DFT results

Q: What does BEEF-vdW give for Au3Li (space group P4/mmm) (on the lattice of Au3Zn) (remark: doubtful)?
A: The ⟨v_F⟩ is 9.423 10⁵ m/s.

Task: estimate the HSE result for BaAlZn2 (space group Fm-3m).
Answer: ⟨v_F⟩ 9.853 10⁵ m/s

Q: What does GGA-PBEsol give for NiAs-type ScTe (space group P63/mmc) (+1.5% [11-20] uniaxial strain) (remark: doubtful)?
A: The ⟨v_F⟩ is 3.052 10⁵ m/s.

Task: estimate the r²SCAN result for L12 Pt3Ag (ε = +1.6% along [001], all other strain components zero).
Answer: ⟨v_F⟩ 4.299 10⁵ m/s, strain energy per atom 3.375 meV atom⁻¹ and uniaxial normal stress (compression negative) 4.154 GPa

Q: What does r²SCAN give for Al2RuPd (space group Fm-3m) (remark: doubtful)?
A: The ⟨v_F⟩ is 5.219 10⁵ m/s.

Q: What does WC give for ordered ScMg0.5Zn0.5 (space group P4/mmm) (remark: doubtful)?
A: The ⟨v_F⟩ is 1.969 10⁵ m/s.

Task: estimate the r²SCAN result for MgScZnPt (space group P4mm) (remark: doubtful).
Answer: ⟨v_F⟩ 5.624 10⁵ m/s

Q: What does GGA-PBEsol give for CuAg3 (space group Pm-3m) (remark: doubtful)?
A: The ⟨v_F⟩ is 9.781 10⁵ m/s.

Task: estimate the GGA-PBEsol result for HfZr2Pd (space group P4/mmm) (remark: doubtful).
Answer: ⟨v_F⟩ 3.332 10⁵ m/s

Q: What does r²SCAN give for WNbMoAl (space group P4mm) (remark: doubtful)?
A: The ⟨v_F⟩ is 3.043 10⁵ m/s.

Q: What does r²SCAN give for AuPd (space group I41/amd)?
A: The ⟨v_F⟩ is 3.815 10⁵ m/s.

Q: What does HSE give for HfSi (space group Cmcm) (remark: doubtful)?
A: The ⟨v_F⟩ is 5.987 10⁵ m/s.